Relaxed structures from a DFT study of Au on Ge's site at the 90° Shockley partial in Ge (Fd-3m)

They can include metastable forms and reference structures, such as a clean host or a free molecule. Learned potentials proposed many of the starting structures, and made any amorphous part.

The defect in the dipole's cell (AuGe575, charge +1), relaxed in r2SCAN:
576
Lattice="19.6782 -19.7375 0.0104 21.9969 19.7375 -0.0297 0 0 16.0607" pbc="T T T"
Ge 20.501 -16.852 0.022
Ge 22.784 -16.016 0.017
Ge 15.727 -13.568 0.017
Ge 22.691 -13.557 0.01
Ge 18.047 -12.738 0.017
Ge 24.972 -12.693 0.004
Ge 11.009 -10.298 0.018
Ge 18.016 -10.27 0.01
Ge 24.941 -10.25 -0.003
Ge 20.34 -9.45 0.005
Ge 20.372 -6.986 0.004
Ge 15.731 -6.157 0.001
Ge 22.698 -6.163 -0.003
Ge 29.571 -6.212 -0.006
Ge 8.612 -6.144 0.011
Ge 36.292 -3.765 -0.002
Ge 8.528 -3.666 0
Ge 15.834 -3.687 0
Ge 22.807 -3.7 -0.003
Ge 3.826 -2.878 0.025
Ge 18.207 -2.876 -0.002
Ge 31.87 -2.946 0.041
Ge 18.528 -0.424 0.005
Ge 38.264 -0.438 0.006
Ge 1.125 0.418 0.042
Ge 35.913 0.363 -0.017
Ge 35.503 2.823 0.013
Ge 7.671 2.92 -0.005
Ge 21.157 2.871 -0.004
Ge 14.359 3.022 0.012
Ge 30.639 3.552 0.037
Ge 23.505 3.699 -0.004
Ge 37.814 3.701 0.001
Ge 16.661 3.769 -0.002
Ge 30.663 6.07 0.017
Ge 16.721 6.206 0
Ge 23.612 6.161 -0.004
Ge 33.002 6.931 -0.004
Ge 19.027 7.009 -0.006
Ge 25.955 6.969 -0.001
Ge 25.984 9.44 -0.003
Ge 19.046 9.457 -0.001
Ge 14.452 10.261 0.015
Ge 21.35 10.283 -0.008
Ge 28.317 10.255 0.009
Ge 14.422 12.702 0.045
Ge 21.312 12.741 -0.007
Ge 28.291 12.736 -0.003
Ge 16.706 13.531 -0.006
Ge 23.618 13.563 -0.008
Ge 23.519 16.024 -0.007
Ge 18.876 16.839 0.001
Ge 3.491 -0.413 0.088
Ge 7.949 0.451 0.074
Ge 13.925 0.644 0.271
Au 32.522 -0.565 0.642
Ge 11.604 0.651 1.302
Ge 11.042 3.005 1.84
Ge 12.197 -6.083 1.944
Ge 12.233 -3.576 1.875
Ge 28.963 -0.495 1.941
Ge 24.363 0.401 1.926
Ge 8.715 7.069 1.934
Ge 17.039 -16.847 2.03
Ge 19.336 -16.012 2.03
Ge 19.231 -13.554 2.021
Ge 26.122 -13.523 1.997
Ge 14.512 -12.785 2.026
Ge 21.535 -12.73 2.015
Ge 14.504 -10.29 2.014
Ge 21.5 -10.272 2.01
Ge 28.374 -10.243 1.976
Ge 16.842 -9.458 2.02
Ge 30.688 -9.489 1.994
Ge 9.839 -9.439 2.027
Ge 23.803 -9.439 2.008
Ge 30.678 -7.062 1.997
Ge 16.875 -6.978 2.02
Ge 23.833 -6.987 2.004
Ge 9.844 -6.928 2.013
Ge 19.22 -6.167 2.014
Ge 26.145 -6.173 1.992
Ge 5.032 -3.689 2.037
Ge 19.328 -3.699 2.016
Ge 26.24 -3.719 1.991
Ge 35.191 -2.967 2.037
Ge 21.678 -2.873 2.001
Ge 28.562 -2.935 2.018
Ge 7.353 -2.827 2.044
Ge 14.677 -2.814 1.985
Ge 34.746 -0.562 1.954
Ge 21.982 -0.42 1.983
Ge 17.492 0.426 2.033
Ge 39.358 0.427 1.999
Ge 4.262 2.889 2.018
Ge 17.72 2.884 2.009
Ge 24.667 2.856 1.988
Ge 27.063 3.635 1.984
Ge 34.207 3.556 2.021
Ge 20.043 3.706 2.004
Ge 6.508 3.771 1.98
Ge 13.272 3.899 1.992
Ge 27.133 6.119 1.993
Ge 34.17 6.071 2.006
Ge 20.147 6.164 2.001
Ge 13.297 6.307 2.004
Ge 29.496 6.91 2.034
Ge 15.606 7.04 2.007
Ge 22.467 6.994 2
Ge 29.511 9.42 2.013
Ge 15.607 9.471 2.016
Ge 22.499 9.456 2.002
Ge 17.901 10.286 2.004
Ge 24.821 10.278 2.001
Ge 17.859 12.731 2.005
Ge 24.794 12.745 2.002
Ge 20.149 13.557 2.002
Ge 27.115 13.578 2.004
Ge 20.044 16.008 1.999
Ge 22.325 16.849 1.997
Ge 22.01 19.312 2.007
Ge 32.947 -6.223 2.063
Ge 32.903 -3.762 2.108
Ge 15.178 -0.382 2.081
Ge 4.667 0.436 2.092
Ge 31.785 2.744 2.101
Ge 7.081 -0.355 2.198
Ge 31.282 0.306 2.586
Ge 11.74 -0.354 3.606
Ge 11.128 -2.764 3.91
Ge 27.744 0.362 3.903
Ge 35.839 0.401 3.935
Ge 9.886 3.854 3.861
Ge 9.871 6.279 3.918
Ge 20.509 -16.848 4.037
Ge 22.789 -16.009 4.034
Ge 15.736 -13.567 4.03
Ge 22.688 -13.557 4.024
Ge 18.055 -12.74 4.028
Ge 24.975 -12.727 4.015
Ge 11.007 -10.298 4.032
Ge 18.024 -10.274 4.023
Ge 24.936 -10.283 4.011
Ge 20.345 -9.454 4.018
Ge 27.229 -9.465 3.993
Ge 13.335 -9.426 4.013
Ge 20.378 -6.992 4.014
Ge 27.232 -7.037 4.002
Ge 13.35 -6.921 3.987
Ge 29.543 -6.307 4.008
Ge 22.698 -6.163 4.009
Ge 8.682 -6.057 4.031
Ge 15.713 -6.128 4.025
Ge 29.565 -3.901 4.02
Ge 36.32 -3.769 4.047
Ge 22.806 -3.705 4.002
Ge 15.788 -3.645 4.031
Ge 8.668 -3.534 4.024
Ge 3.798 -2.887 4.034
Ge 18.183 -2.861 4.024
Ge 25.132 -2.887 3.994
Ge 3.471 -0.422 4.041
Ge 25.402 -0.435 3.957
Ge 38.223 -0.432 3.977
Ge 1.141 0.426 4.019
Ge 20.878 0.416 4.022
Ge 28.186 2.801 4.025
Ge 14.294 2.911 3.976
Ge 21.167 2.872 4.006
Ge 35.51 2.858 4.016
Ge 7.619 3.018 4.014
Ge 16.606 3.714 4.011
Ge 23.517 3.696 3.993
Ge 37.828 3.705 4.007
Ge 16.699 6.169 4.011
Ge 23.624 6.164 4
Ge 33.001 6.93 4.02
Ge 19.009 6.986 4.006
Ge 25.969 6.975 3.996
Ge 12.159 7.073 4.007
Ge 19.036 9.439 4.005
Ge 12.149 9.495 4.012
Ge 26.003 9.456 4.002
Ge 14.455 10.267 4.02
Ge 21.339 10.271 4.009
Ge 28.341 10.29 4.01
Ge 14.433 12.7 4.043
Ge 21.304 12.728 4.008
Ge 28.338 12.789 4.005
Ge 16.715 13.528 4.023
Ge 23.607 13.554 4.006
Ge 23.5 16.012 4.003
Ge 18.893 16.848 4.005
Ge 18.503 -0.407 4.079
Ge 14.035 0.448 4.06
Ge 30.63 3.548 4.135
Ge 30.654 6.069 4.071
Ge 31.787 -2.99 4.182
Ge 8.046 0.629 4.3
Ge 31.235 -0.665 4.867
Ge 10.357 0.639 5.341
Ge 28.895 -0.649 5.787
Ge 10.922 2.981 5.869
Ge 17.025 -16.857 6.05
Ge 19.326 -16.024 6.047
Ge 19.224 -13.563 6.04
Ge 26.12 -13.51 6.037
Ge 14.556 -12.735 6.036
Ge 21.528 -12.74 6.034
Ge 14.527 -10.257 6.019
Ge 21.489 -10.283 6.029
Ge 28.382 -10.258 5.995
Ge 23.792 -9.458 6.018
Ge 30.683 -9.462 6.03
Ge 9.836 -9.443 6.04
Ge 16.86 -9.442 6.027
Ge 16.89 -6.972 6.021
Ge 23.811 -7.011 6.019
Ge 30.68 -7.041 6.036
Ge 9.842 -6.936 6.036
Ge 19.232 -6.163 6.02
Ge 26.116 -6.209 6.01
Ge 12.19 -6.089 6.011
Ge 26.172 -3.774 6.012
Ge 5.014 -3.711 6.03
Ge 19.342 -3.701 6.017
Ge 12.219 -3.585 5.984
Ge 28.472 -3.03 6.001
Ge 21.691 -2.872 6.011
Ge 35.177 -2.919 6.04
Ge 7.316 -2.822 6.021
Ge 21.998 -0.421 6.015
Ge 34.927 -0.448 6.006
Ge 24.341 0.419 5.983
Ge 39.374 0.419 5.982
Ge 4.267 2.901 6.031
Ge 17.706 2.877 6.021
Ge 24.642 2.873 6.009
Ge 13.233 3.744 5.992
Ge 20.038 3.699 6.011
Ge 27.015 3.678 6.006
Ge 34.32 3.68 6.048
Ge 6.518 3.792 6.043
Ge 27.113 6.15 6.014
Ge 13.267 6.19 5.999
Ge 20.144 6.16 6.012
Ge 34.233 6.153 6.026
Ge 8.73 7.046 5.953
Ge 15.571 6.998 6.015
Ge 22.468 6.982 6.009
Ge 29.467 6.953 6.045
Ge 15.59 9.442 6.025
Ge 22.499 9.445 6.012
Ge 29.499 9.447 6.025
Ge 17.895 10.249 6.014
Ge 24.821 10.264 6.011
Ge 17.867 12.691 6.014
Ge 24.789 12.732 6.01
Ge 20.148 13.556 6.014
Ge 27.107 13.559 6.011
Ge 20.053 16.014 6.015
Ge 22.338 16.852 6.014
Ge 22.052 19.32 6.003
Ge 32.979 -6.265 6.074
Ge 32.959 -3.843 6.127
Ge 14.632 -2.813 6.064
Ge 6.8 -0.383 6.13
Ge 4.497 0.432 6.073
Ge 17.322 0.432 6.089
Ge 32.001 2.803 6.146
Ge 14.896 -0.344 6.198
Ge 32.661 0.405 6.49
Ge 10.224 -0.388 7.622
Ge 10.851 -2.801 7.918
Ge 27.904 0.349 7.85
Ge 9.888 3.84 7.909
Ge 22.787 -16.016 8.049
Ge 22.693 -13.557 8.041
Ge 18.053 -12.734 8.049
Ge 24.972 -12.693 8.035
Ge 18.019 -10.266 8.041
Ge 24.944 -10.25 8.029
Ge 13.343 -9.451 8.028
Ge 20.34 -9.448 8.036
Ge 27.246 -9.435 8.002
Ge 13.376 -6.962 8.002
Ge 20.37 -6.985 8.034
Ge 27.265 -6.994 8.016
Ge 15.73 -6.156 8.031
Ge 22.693 -6.163 8.027
Ge 29.573 -6.195 8.036
Ge 8.611 -6.143 8.041
Ge 36.327 -3.797 8.019
Ge 8.526 -3.666 8.031
Ge 15.833 -3.685 8.029
Ge 22.796 -3.701 8.026
Ge 29.609 -3.749 8.043
Ge 18.206 -2.875 8.025
Ge 25.126 -2.878 8.014
Ge 18.528 -0.423 8.03
Ge 25.496 -0.432 7.951
Ge 38.351 -0.434 8.014
Ge 20.866 0.419 8.004
Ge 36.048 0.381 7.982
Ge 28.202 2.814 7.982
Ge 7.67 2.918 8.026
Ge 21.155 2.872 8.022
Ge 14.359 3.022 8.041
Ge 23.502 3.7 8.018
Ge 37.83 3.71 8.04
Ge 16.661 3.77 8.026
Ge 30.649 6.09 8.041
Ge 16.721 6.209 8.025
Ge 23.61 6.162 8.022
Ge 9.864 6.262 7.961
Ge 32.997 6.939 8.028
Ge 12.163 7.035 8.002
Ge 19.028 7.006 8.023
Ge 25.952 6.971 8.024
Ge 25.982 9.442 8.025
Ge 12.158 9.455 8.007
Ge 19.048 9.454 8.025
Ge 14.459 10.251 8.04
Ge 21.351 10.28 8.021
Ge 28.315 10.256 8.036
Ge 21.315 12.737 8.021
Ge 28.289 12.738 8.026
Ge 16.723 13.506 8.014
Ge 23.62 13.562 8.021
Ge 23.52 16.022 8.022
Ge 18.898 16.835 8.024
Ge 20.507 -16.853 8.056
Ge 15.735 -13.561 8.051
Ge 11.007 -10.293 8.051
Ge 3.828 -2.879 8.055
Ge 3.498 -0.415 8.121
Ge 1.138 0.418 8.08
Ge 7.944 0.449 8.106
Ge 35.528 2.821 8.054
Ge 30.615 3.589 8.064
Ge 14.437 12.681 8.069
Ge 31.92 -2.981 8.161
Ge 13.928 0.643 8.301
Ge 32.505 -0.65 8.729
Ge 11.606 0.65 9.332
Ge 34.797 -0.639 9.804
Ge 12.233 -3.575 9.906
Ge 11.043 3.003 9.87
Ge 26.121 -13.527 10.027
Ge 21.534 -12.731 10.046
Ge 14.499 -10.297 10.043
Ge 21.497 -10.274 10.04
Ge 28.373 -10.252 10.005
Ge 30.687 -9.501 10.021
Ge 23.8 -9.44 10.038
Ge 30.679 -7.083 10.024
Ge 23.826 -6.989 10.033
Ge 9.843 -6.925 10.045
Ge 19.215 -6.168 10.044
Ge 26.135 -6.172 10.022
Ge 12.197 -6.082 9.975
Ge 19.321 -3.7 10.045
Ge 26.224 -3.719 10.022
Ge 35.222 -3.031 10.046
Ge 21.668 -2.874 10.031
Ge 14.679 -2.813 10.015
Ge 28.778 -0.453 9.965
Ge 21.96 -0.418 10.014
Ge 24.326 0.409 9.962
Ge 39.375 0.421 10.042
Ge 17.722 2.887 10.039
Ge 24.652 2.861 10.017
Ge 34.168 3.527 10.043
Ge 27.044 3.647 10.011
Ge 20.045 3.707 10.036
Ge 6.507 3.768 10.011
Ge 13.273 3.897 10.023
Ge 27.126 6.129 10.024
Ge 34.158 6.051 10.031
Ge 20.147 6.165 10.033
Ge 13.3 6.303 10.033
Ge 15.609 7.035 10.037
Ge 22.468 6.992 10.032
Ge 8.714 7.063 9.963
Ge 29.506 9.428 10.044
Ge 15.614 9.463 10.045
Ge 22.498 9.456 10.033
Ge 17.907 10.278 10.033
Ge 24.821 10.276 10.033
Ge 17.869 12.721 10.034
Ge 24.793 12.745 10.034
Ge 20.155 13.554 10.032
Ge 27.114 13.576 10.036
Ge 20.052 16.004 10.03
Ge 22.331 16.846 10.03
Ge 22.02 19.308 10.046
Ge 17.046 -16.854 10.066
Ge 19.34 -16.014 10.063
Ge 19.232 -13.556 10.053
Ge 14.502 -12.794 10.055
Ge 16.837 -9.462 10.051
Ge 9.837 -9.436 10.059
Ge 16.871 -6.982 10.05
Ge 32.969 -6.296 10.109
Ge 5.029 -3.69 10.07
Ge 28.534 -2.917 10.051
Ge 7.352 -2.827 10.077
Ge 15.183 -0.381 10.112
Ge 4.662 0.433 10.131
Ge 17.499 0.428 10.063
Ge 31.701 2.767 10.137
Ge 4.262 2.886 10.05
Ge 29.486 6.922 10.063
Ge 32.957 -3.877 10.155
Ge 7.077 -0.356 10.233
Ge 31.066 0.36 10.38
Ge 11.743 -0.354 11.636
Ge 11.129 -2.764 11.941
Ge 35.771 0.349 11.891
Ge 9.887 3.852 11.892
Ge 9.871 6.277 11.948
Ge 24.973 -12.731 12.044
Ge 24.932 -10.287 12.04
Ge 20.338 -9.46 12.048
Ge 27.225 -9.471 12.018
Ge 13.332 -9.43 12.042
Ge 20.37 -6.998 12.044
Ge 27.223 -7.044 12.027
Ge 13.35 -6.923 12.018
Ge 29.532 -6.317 12.023
Ge 22.689 -6.167 12.039
Ge 29.557 -3.912 12.031
Ge 22.791 -3.709 12.032
Ge 25.11 -2.884 12.022
Ge 25.344 -0.427 12.003
Ge 38.177 -0.442 11.985
Ge 27.655 0.38 11.953
Ge 35.483 2.817 12.024
Ge 14.296 2.912 12.008
Ge 21.168 2.872 12.041
Ge 7.62 3.018 12.044
Ge 16.609 3.715 12.044
Ge 23.518 3.697 12.032
Ge 37.804 3.684 12.03
Ge 16.7 6.17 12.045
Ge 23.623 6.165 12.035
Ge 32.993 6.921 12.046
Ge 19.01 6.988 12.041
Ge 25.969 6.975 12.033
Ge 12.159 7.068 12.037
Ge 19.035 9.441 12.042
Ge 12.152 9.487 12.039
Ge 26.002 9.456 12.036
Ge 21.34 10.271 12.043
Ge 28.341 10.289 12.046
Ge 21.302 12.729 12.044
Ge 28.337 12.789 12.039
Ge 23.606 13.553 12.041
Ge 23.496 16.012 12.04
Ge 18.9 16.846 12.036
Ge 20.508 -16.852 12.072
Ge 22.787 -16.011 12.066
Ge 15.723 -13.585 12.057
Ge 22.685 -13.56 12.054
Ge 18.044 -12.751 12.057
Ge 11.005 -10.304 12.061
Ge 18.017 -10.283 12.052
Ge 8.681 -6.057 12.063
Ge 15.711 -6.129 12.056
Ge 36.336 -3.782 12.074
Ge 15.788 -3.646 12.063
Ge 8.668 -3.534 12.056
Ge 3.795 -2.887 12.069
Ge 18.182 -2.861 12.057
Ge 3.462 -0.423 12.082
Ge 18.505 -0.406 12.115
Ge 1.129 0.421 12.067
Ge 14.038 0.449 12.091
Ge 20.88 0.417 12.065
Ge 28.156 2.813 12.054
Ge 30.641 6.081 12.104
Ge 14.465 10.239 12.061
Ge 14.451 12.662 12.084
Ge 16.721 13.516 12.051
Ge 31.79 -3.027 12.153
Ge 30.591 3.575 12.168
Ge 8.047 0.629 12.332
Ge 31.221 -0.67 12.626
Ge 10.36 0.64 13.371
Ge 28.929 -0.65 13.743
Ge 10.924 2.982 13.9
Ge 14.519 -10.271 14.047
Ge 28.379 -10.258 14.022
Ge 23.789 -9.461 14.046
Ge 23.806 -7.013 14.046
Ge 26.11 -6.209 14.033
Ge 12.19 -6.091 14.041
Ge 26.165 -3.772 14.03
Ge 12.22 -3.586 14.015
Ge 28.463 -3.025 14.002
Ge 21.689 -2.874 14.047
Ge 35.163 -2.928 14.048
Ge 34.859 -0.47 13.994
Ge 24.343 0.416 14.049
Ge 39.303 0.404 14.018
Ge 24.643 2.871 14.05
Ge 13.234 3.745 14.025
Ge 20.04 3.699 14.046
Ge 34.214 6.122 14.049
Ge 13.267 6.192 14.031
Ge 20.144 6.161 14.047
Ge 8.73 7.045 13.982
Ge 22.469 6.983 14.044
Ge 22.499 9.446 14.046
Ge 24.821 10.264 14.045
Ge 24.788 12.732 14.043
Ge 27.107 13.559 14.045
Ge 22.007 19.317 14.042
Ge 17.008 -16.865 14.074
Ge 19.314 -16.03 14.075
Ge 19.217 -13.57 14.069
Ge 26.119 -13.509 14.066
Ge 14.54 -12.755 14.063
Ge 21.522 -12.745 14.063
Ge 21.485 -10.287 14.058
Ge 16.853 -9.452 14.057
Ge 30.682 -9.47 14.054
Ge 9.837 -9.447 14.07
Ge 16.886 -6.979 14.052
Ge 30.674 -7.044 14.052
Ge 9.843 -6.939 14.067
Ge 32.974 -6.282 14.095
Ge 19.228 -6.168 14.052
Ge 32.94 -3.851 14.123
Ge 5.014 -3.711 14.063
Ge 19.34 -3.704 14.05
Ge 7.316 -2.822 14.053
Ge 14.632 -2.813 14.096
Ge 22 -0.422 14.064
Ge 4.499 0.433 14.106
Ge 17.323 0.432 14.124
Ge 31.953 2.748 14.143
Ge 4.268 2.901 14.062
Ge 17.707 2.877 14.054
Ge 34.283 3.633 14.061
Ge 27.017 3.674 14.053
Ge 6.519 3.792 14.073
Ge 27.115 6.147 14.053
Ge 29.47 6.949 14.086
Ge 15.574 6.994 14.054
Ge 15.592 9.436 14.069
Ge 29.5 9.443 14.062
Ge 17.892 10.256 14.052
Ge 17.859 12.702 14.056
Ge 20.142 13.559 14.05
Ge 20.045 16.017 14.054
Ge 22.328 16.852 14.051
Ge 6.801 -0.383 14.162
Ge 14.896 -0.344 14.231
Ge 32.553 0.298 14.354
Ge 10.226 -0.388 15.651
Ge 10.852 -2.802 15.947
Ge 28.021 0.321 15.885
Ge 9.889 3.842 15.94
Ge 27.245 -9.437 16.03
Ge 13.376 -6.964 16.031
Ge 27.259 -6.995 16.04
Ge 29.595 -3.758 16.039
Ge 25.142 -2.878 16.044
Ge 25.568 -0.438 15.989
Ge 20.865 0.418 16.046
Ge 28.226 2.795 16.019
Ge 9.862 6.266 15.992
Ge 12.162 7.038 16.033
Ge 12.154 9.464 16.039
Ge 13.344 -9.454 16.057
